Computed values

Crystal & Symmetry & System & experiment & Functional & Remark & Result \\
\hline
CrBr₂(0 0 1) & P4₂/mnm & 9.4 Å thick film & - & hybrid DFT (HSE06) & - & electron affinity 4.13 eV \\
Al₃Pd₂Y & P6/mmm & aluminum-site cadmium, 1 of 18 replaced & - & SevenNet-0 (machine-learned potential) & - & substitution energy 0.99 eV \\
Ga₄InP₂As₃ & I4̄m2 & neutral lithium in an interstitial position, 50-atom supercell, referenced to the pure elements & - & DFT (PBEsol) & doubtful & defect formation energy -0.04 eV \\
ZnAu₃Y₃Mg₂ & Cm & neutral gold vacancy defect (next to 2 Mg, 6 Y and 1 Zn), 27-atom supercell, referenced to the pure elements & - & hybrid DFT (HSE06) & doubtful: it includes the strain energy of another functional's geometry & defect formation energy 2.40 eV \\
CrTiHf₂N₄(1 0 0) & I4̄m2 & 8.8 Å thick film & - & hybrid DFT (HSE06) & - & net moment 0.43 μB/atom \\
InBiSb₂Se₆ & Cm & isolated sheet, 2-layer slab & - & HSE06+D3 & doubtful & electron affinity 4.57 eV \\
LaBaTe₂ & P6₃/mmc & neutral interstitial lanthanum, 32 atoms per supercell & - & r²SCAN-L & - & density of states within about 0.4 eV of the Fermi level 0.626 states/eV per atom \\
RuB & - & slab cut parallel to the (112̄0) plane, thickness ≈ 7 Å, Os substituted for the outermost Ru & - & MS1 & - & density of states within about 0.2 eV of the Fermi level 0.551 states/eV per atom \\
Na2BaSrB2O6 & Cm & - & - & vdW-DF3-opt2 & doubtful & hole mass (harmonic mean over directions) 2.262 m_e \\
ordered Mg₀.₇₅Zn₀.₂₅O & Imm2 & zinc-site cadmium, 1 of 4 replaced & - & DFT (r2SCAN) & - & calculated widest gap near the Fermi level 2.539 eV; calculated gap between filled and empty levels 2.539 eV \\
Y2Ag & P-62m & - & - & PET-OMat-S (machine-learned potential) & - & energy of formation -0.18 eV/atom \\
Zn₈V & I4/mmm & - & - & MACE-MPA-0 (machine-learned potential) & - & energy of formation 0.02 eV/atom \\
CuBa₂O₄(0 0 1) & I4/mmm & 6.4 Å thick film & - & WC & - & density of states within about 0.2 eV of the Fermi level 0.933 states/eV per atom \\
tausonite (TiSrO₃) & - & strontium-site bismuth, 1 of 8 replaced & - & PET-OMat-S (machine-learned potential) & - & substitution energy 5.25 eV \\
RbVOBr4 & C2 & neutral H interstitial, 28-atom cell & - & rVV10 & - & net spin moment of the cell 1 μB \\
Zr3Se4Te2 & - & S substituting for Te in a sheet, 16.7% S & - & DFT (r2SCAN) & - & electron affinity 5.01 eV \\
Ag₂S₃(1 0 0) & Fdd2 & 15.0 Å thick film & - & hybrid DFT (HSE06) & - & ionization energy 5.88 eV \\
YO₂(0 1 0) & C2/m & 3.7 Å thick film & - & hybrid DFT (HSE06) & - & calculated band gap 4.10 eV \\
Zn₄AgNi & - & slab cut parallel to the (100) plane, thickness ≈ 13 Å, indexed as {001} in the underlying tetragonal cell, Li substituted for the outermost Zn & - & hybrid DFT (HSE06) & doubtful & work function 2.96 eV \\
TlCs₄Cl₅(1 1 0) & I4 & 15.1 Å thick film & - & DFT-LDA & - & ionization energy 5.28 eV \\
AuRh₂Y₂(1 0 0) & P4/mbm & 3.6 Å thick film & - & PET-OMat-S (machine-learned potential) & - & surface energy 1.22 J/m2 \\
Pd₂WNbSi₂ & P2₁/m & palladium-site cadmium (site 1 of 2), 1 of 8 replaced & - & hybrid DFT (HSE06) & - & density of states within about 0.4 eV of the Fermi level 0.331 states/eV per atom \\
Al₅Mo & R3̄c & aluminum-site silicon (next to 9 Al and 3 Mo), 1 of 40 replaced & - & DFT (r2SCAN) & - & density of states within about 0.4 eV of the Fermi level 0.268 states/eV per atom \\
BiSn₂Cs₆Sb₅ & P1 & - & - & DFT (r2SCAN) & - & energy of formation -0.50 eV/atom \\
ordered Hf₀.₅Zr₀.₅Si & Pmc2₁ & - & - & PET-MAD-S 1.6 (machine-learned potential) & - & volume 17.3 Å³/atom \\
Cu₂Au₅(0 0 1) & C2/c & 10.9 Å thick film & - & HSE03 & doubtful: the cells may differ in a second way, such as a distortion that only some of them made, so their differences needn't come from the stated change & work function 4.94 eV \\
Al₂Zn₂Ca & Cmme & - & - & r²SCAN+SOC & - & density of states within about 0.4 eV of the Fermi level 0.323 states/eV per atom \\
TaIn₃O₄ & Imm2 & - & - & DFT (r2SCAN) & - & lattice constant a 6.344 Å; lattice constant b 7.749 Å; lattice constant c 5.971 Å; density 6.669 g/cm³; mean distance to the nearest neighbour 2.044 Å; mean distance from Ta to its 4 nearest neighbours 1.889 Å \\
Ni₃Pt₄ & R3 & neutral platinum on the nickel site, supercell of 28 atoms, under platinum-rich conditions & - & r²SCAN+rVV10 & doubtful: it includes the strain energy of another functional's geometry & defect formation energy -0.17 eV \\
Nb₂Ti(0 0 1) & I4/mmm & 9.6 Å thick film & - & hybrid DFT (HSE06) & - & density of states within about 0.2 eV of the Fermi level 0.823 states/eV per atom \\
HgTe & P3₂21 & - & HgTe (zincblende, F-43m): band gap = 0.0 eV (298 K, zero-gap, direct) & SOGGA & - & calculated widest gap near the Fermi level 0.358 eV; calculated gap between filled and empty levels 0.358 eV \\
CrIrAl2 & Fm-3m & - & - & hybrid DFT (HSE06) & - & density of states within about 0.4 eV of the Fermi level 0.236 states/eV per atom; spin polarisation near the Fermi level 60.53 %; largest spin moment on one atom 3.436 μB \\